Compound & Symmetry & System & Functional & Remark & Result \\
\hline
WI3 adsorbed on W(110) & - & - & detailed balance with unit sticking on optB88-vdW//rev-vdW-DF2 & the same calculation in rev-vdW-DF2 missed its lab check on binding energies; a bond is so stretched that an adsorbate may be little more than its pieces; some starts fell apart, so it may be short-lived & log10 of the desorption rate constant in s⁻¹ (200 °C) -57.1; log10 of the desorption rate constant in s⁻¹ (300 °C) -43.9; log10 of the desorption rate constant in s⁻¹ (400 °C) -34.7 \\
amorphous 2:1:1 indium-gallium-zinc oxide & - & In atom (bonded to 6 O; 3.13 Å from the defect) at interstitial H (charge +1; as a hydroxyl; nearest metals Ga at 2.5 Å, Zn at 2.6 Å, In at 2.7 Å, Zn at 2.8 Å and In at 3.0 Å) & r2SCAN meta-GGA & not checked against measurements; a learned potential made the glass; includes a lasting rearrangement of the glass; without the cell's charged background, about 0.2 eV higher per unit of positive charge; with the core hole its sign may differ & initial-state In 1s binding-energy shift (relative to its element's mean in the defect-free film) -0.28 eV; initial-state In 1s binding-energy shift (relative to the same atom without the defect) -0.06 eV \\
zero-bias MIM junction of FE Hf$_{0.5}$Zr$_{0.5}$O$_2$(001) (Pca2_1) with Mo(110) on both sides & - & 8 cation planes thick, ordered alloy, bcc Mo strained to fit the film, abrupt single-domain model, polarization counted from cubic fluorite, with Al in place of all the outermost cations and 1/2 O removed for each outermost cation at its top interface, at the top electrode & r2SCAN+rVV10 & this method missed its lab check; includes any change in the interface's bonding & change in the electron barrier on polarization switching (pointing away from the electrode minus toward it) 1.75 eV; change in the electron barrier on polarization switching (pointing away from the electrode minus toward it, scaled to a thick film) 2.21 eV; effective screening length 0.179 Å \\
hexagonal ruthenium & P6$_3$/mmc, hexagonal & nitrogen interstitial at the I$_1$ intrinsic stacking fault on the (0001) plane & RPBE on r2SCAN geometries & not checked against measurements & segregation energy (on the lowest site in the fault, negative if bound) -0.856 eV \\
Zr in place of Ga at the 180° domain wall on (21-30) in wurtzite GaN & - & an IDB* with a kink every 2½ cells, whose step moves those kinks, charge +1, one defect per 87 Å² of wall & r2SCAN on r2SCAN+rVV10 geometries & not checked against measurements & barrier for the same area of wall without the defect 1.135 eV \\
alpha-aluminum oxide & R-3c, rhombohedral & P$_{\mathrm{Al}}$ center, charge -3, spin 1/2, about C1 symmetry, nucleus: P with 2 O at 1.87 to 1.94 Å, part of the defect and with the most spin & PBEsol on HSE06 geometries & this charge is never the stable one & net spin on the atom (in its Voronoi cell) 0.539 electrons \\
one Cu atom on free-standing pristine monolayer 1T-PtSe2 & - & at its deepest site & r2SCAN+rVV10 & - & distance from the sheet's mid-plane 2.20 Å; Bader charge of Cu 0.43 e; Hirshfeld moment of Cu 0.06 μB; net spin moment 1 μB; shortest Cu-Se distance 2.26 Å; shortest Cu-Pt distance 2.49 Å \\
NiH⁻ formation by gas-phase elimination of atomic O from Ni(O)H⁻ & - & - & ωB97M-V//ωB97X-D3(BJ) & not checked against measurements; a ground state's spin is unsure & dissociation energy at 0 K 5.18 eV \\
clean C54-TiSi$_2$(001) slab & - & Cl atom (bonded to Al, and to Ti of the surface; one of 3 alike) of intact adsorbed AlCl3, at a coverage of 0.64/nm² & RPBE ΔSCF on r2SCAN+rVV10 geometries & not checked against measurements; the thin slab distorts; the surface is metastable, as it has a lower form; at best metastable, as a reacted form is lower; a bond of the surface opens & core-level Cl 2p3/2 binding-energy shift (relative to Cl bonded to Al in gaseous AlCl3, after adding the adsorbate-free surface's work function) -3.43 eV \\
rutile TiO2 & P42/mnm & interstitial Pd & DD-RSH-CAM & - & distance from the Pd atom to its nearest neighbour, O (charge +4) 1.91 Å; distance from the Pd atom to its nearest neighbour, O (charge +3) 1.91 Å; distance from the Pd atom to its nearest neighbour, O (charge +2) 1.92 Å; distance from the Pd atom to its nearest neighbour, O (charge +1) 2.00 Å; distance from the Pd atom to its nearest neighbour, O (charge 0) 2.10 Å \\
alpha-silicon nitride & P31c, trigonal & B$_{\mathrm{Si}}$ center, substitutional on Wyckoff letter c (multiplicity 6), nitrogen coordination number 4, mean neighbour distance 1.73 Å & HSE06 hybrid DFT & not checked against measurements & zero phonon line (electron capture at charge 0) 5.23 eV; relaxation energy (electron capture at charge 0) 0.84 eV; mean phonon energy (electron capture at charge 0) 93 meV; lower bound on the Huang Rhys factor (electron capture at charge 0) 9.0; classical barrier to nonradiative capture (electron capture at charge 0) 5.74 eV; emission peak if radiative (electron capture at charge 0) 4.39 eV \\
(Ca, Ta)-codoped w-GaN with Ca on 33.3% and Ta on 16.7% of cation sites & - & unstressed single-domain crystal, disorder represented by a single Ga$_{24}$Ca$_{16}$Ta$_8$N$_{48}$ quasirandom cell & r2SCAN meta-GGA & not checked against measurements; functionals disagree widely & piezoelectric constant e33 0.75 C/m² \\
ScCl$_2$ + Cl⁻ channel of DEA to gaseous ScCl$_3$ & - & - & B2GP-PLYP-D3(BJ)//ωB97X-D3(BJ) & not checked against measurements & thermochemical threshold energy at 0 K 1.80 eV \\
(Mg, Ge)-codoped w-AlN with Mg on 12.5% and Ge on 12.5% of cation sites & - & unstressed single-domain crystal, disorder represented by a single Al$_{36}$Mg$_6$Ge$_6$N$_{48}$ quasirandom cell & r2SCAN+rVV10 & not checked against measurements & elastic constant C11 370 GPa; elastic constant C12 132 GPa; elastic constant C13 102 GPa; elastic constant C33 349 GPa; elastic constant C44 110 GPa \\
substrate-free HfO$_2$ film with a thickness of 12 cation layers, cut parallel to the (011) plane of the polar Pca21 crystal & - & spontaneous polarization along c, positive termination takes up 1 OH⁻ and negative termination 1 H⁺, both per 37 Å² & r2SCAN on r2SCAN+rVV10 geometries & not checked against measurements; sensitive to the arrangement of H & vacuum level at the polarization's positive face minus that at its negative face 1.50 eV \\
gas-phase dissociative ionization e⁻ + Hf(CH2SiMe3)Cl3 → Hf(CH2SiMe3)Cl2 + Cl⁺ + 2 e⁻ & - & - & B2GP-PLYP-D3(BJ)//ωB97X-D3(BJ) & not checked against measurements & thermochemical threshold energy at 0 K 18.33 eV \\
transition state of the gas-phase ligand exchange WCl5 + SiH3N(CH3)2 → W(N(CH3)2)Cl4 + SiH3Cl & - & on the doublet surface & ωB97X-D3(BJ) & - & magnitude of the imaginary frequency 112 cm-1; total Hirshfeld charge on the first reactant's atoms -0.01 e; net spin population on the first reactant's atoms 0.99 \\
free-standing (001) slab of monoclinic (P21/c) Hf$_{0.5}$Zr$_{0.5}$O$_2$ with 4 cation layers & - & interleaved Hf and Zr planes, top and bottom surfaces each with 2 H$_2$O adsorbed per 27 Å² cell & r2SCAN+rVV10 & the same calculation in HSE06 missed its lab check; sensitive to the arrangement of H; the k-mesh can miss a band edge & ionisation energy (from the bulk band edge, face with the higher vacuum level) 6.42 eV; ionisation energy (from the bulk band edge, face with the lower vacuum level) 6.24 eV \\
aqueous complexation reaction [TiCl$_3$(H$_2$O)$_3$]⁺ + Cl⁻ = [TiCl$_4$(H$_2$O)$_2$]⁰ + H$_2$O & - & - & ωB97M-V/SMD//B3LYP-D4 with no outer waters & this method missed its lab check; the method's mean absolute error on like measurements is 8.1 log units & log10 of the binding constant at 25 °C 10.8; standard Gibbs energy of reaction at 25 °C -61.5 kJ/mol \\
gaseous SnH3(NHMe) & - & name: trihydrido(methylamido)tin & ωB97M-V without VV10//ωB97X-D3(BJ) & not checked against measurements & mean static electronic polarizability 9.45 Å³ \\
glassy InGaZnO$_4$ & - & O atom (bonded to 1 Ga and 2 Zn; to 1 In, 1 Ga and 2 Zn without the defect; 2.25 Å from the defect) at interstitial H (charge -1; as a hydroxyl; nearest metals Zn at 2.4 Å, Ga at 2.6 Å, In at 2.6 Å, In at 2.9 Å and Zn at 3.2 Å) & HSE06 on r2SCAN geometries & such values missed their lab check; a learned potential made the glass; it may ionize in a larger cell; metals trap two of the electrons, and in HSE06 such forms are almost never as stable as charge +1; includes a lasting rearrangement of the glass & quadrupole coupling C_Q of ¹⁷O 3.64 MHz \\
the gas-phase reaction Nb(OEt)5 + H2O → Nb(OH)(OEt)4 + EtOH & - & - & transition-state theory on ωB97M-V//PBE0-D3(BJ) & not checked against measurements; the saddle lies below the separated products; the reactants first form a complex; the barrier from the reactants' complex may be much higher & log10 of the rate per molecule in s⁻¹ under 100 Pa of the co-reactant (200 °C) 3.3; log10 of the rate per molecule in s⁻¹ under 100 Pa of the co-reactant (300 °C) 3.0; log10 of the rate per molecule in s⁻¹ under 100 Pa of the co-reactant (400 °C) 2.8 \\
gaseous Ca(EtCp)2 & - & - & PBE0-D3(BJ) & - & dipole moment 1.73 D; HOMO energy -6.01 eV; theoretical HOMO-LUMO gap 5.56 eV; zero-point energy 731.5 kJ/mol; standard entropy at 298 K 529 J/(mol K); harmonic wavenumber of the strongest infrared band 771 cm-1 \\
decomposition of the HCl adsorbate to Cl and H adatoms on aluminum-terminated RuAl(100) & - & - & optB88-vdW//rev-vdW-DF2 & not checked against measurements & reaction energy (each species adsorbed separately) -1.97 eV \\
amorphous 4:1:1 indium-gallium-zinc oxide & - & Zn atom (bonded to 4 O; 3.37 Å from the defect) at an O vacancy holding two H (charge +2; as one H on metal and a hydroxyl; the missing O was bonded to 2 In, 1 Ga and 1 Zn; nearest metals In at 1.6 Å, Ga at 2.4 Å, In at 2.5 Å, Zn at 2.8 Å and In at 3.7 Å) & r2SCAN meta-GGA & such values missed their lab check; a learned potential made the glass; the sign means little, as η is near 1 & quadrupole coupling C_Q of ⁶⁷Zn -24.1 MHz; field-gradient asymmetry η 0.96 \\
reaction in which H$_2$O$_2$ oxidizes the Si–Ge bond of Si(OSiH$_3$)$_3$-GeH$_3$, a molecular model of SiGe underneath its native oxide, in water & - & stepwise oxidation mechanism, 3 additional explicit waters, etchant concentration 1 mol/L & ωB97M-V/SMD//B3LYP-D4 & this method missed its lab check & Gibbs energy of the reactant complex relative to the separated reactants (25 °C) 34.3 kJ/mol; Gibbs energy of the intermediate relative to the separated reactants (adduct, 25 °C) 100.9 kJ/mol; Gibbs energy of the second transition state relative to the separated reactants (Ge-O forms, Si-Ge breaks, O-O breaks and 2 H transfers, 25 °C) 107.4 kJ/mol; Gibbs energy of the product complex relative to the separated reactants (25 °C) -444.2 kJ/mol \\
the gas-phase reaction [LiI]2 → 2 LiI & - & - & r2SCAN-D4//PBE0-D3(BJ) & - & dissociation enthalpy at 298 K 183.0 kJ/mol \\
amorphous 10:1:1 indium-gallium-zinc oxide & - & O atom (bonded to 3 In at 2.09 to 2.18 Å), no defects, quench #1 & HSE06 on r2SCAN geometries & such values missed their lab check; a learned potential made the glass & quadrupole coupling C_Q of ¹⁷O 4.93 MHz \\
Ta(NH)Br$_4$* → TaBr$_4$* + NH* on TaN(10-11) (ε phase, N-term.) & - & - & rev-vdW-DF2 & the barrier may be too low, as DFT didn't follow the whole path & Ta-N distance in the transition state (breaking bond) 3.06 Å; magnitude of the transition state's imaginary frequency (rigid slab) 4 cm-1; net Bader charge on the adsorbate in the transition state -1.21 e; zero-point correction to the forward barrier 0.00 eV \\
gaseous BiPh3 & - & - & PBE0-D3(BJ) & - & dipole moment 0.25 D; HOMO energy -6.63 eV; theoretical HOMO-LUMO gap 5.98 eV; zero-point energy 712.1 kJ/mol; standard entropy at 298 K 558 J/(mol K); harmonic wavenumber of the strongest infrared band 721 cm-1 \\
gas-phase dissociation Li(O2CH)⁺ (rearranged) → Li⁺ + O2CH & - & - & ωB97M-V//ωB97X-D3(BJ) & not checked against measurements & dissociation energy at 0 K 1.44 eV \\
one Al atom on free-standing monolayer h-BN with a four-atom hole (one B and its three neighbours) & - & where it lands & r2SCAN+rVV10 & this method missed its lab check & distance from the sheet's mid-plane 1.73 Å \\